DFT results

amorphous phase of InGaZnO$_{4}$ (3 K/ps quench), Ga atom (bonded to 4 O; 3.74 Å from the defect) at an O vacancy holding two H (charge 0; as two H on metals; the missing O was bonded to 3 In and 1 Zn; nearest metals Zn at 1.9 Å, In at 2.2 Å, In at 2.2 Å, In at 2.3 Å and Ga at 3.1 Å) by LAK on r2SCAN geometries (remark: such values missed their lab check; a learned potential made the glass) → quadrupole coupling C_Q of ⁷¹Ga 14.4 MHz